Calculated properties

## HBiSe$_{2}$O$_{6}$, two-dimensional structure
r2SCAN+D3(BJ) results
remark: doubtful
electron affinity: 1.9 eV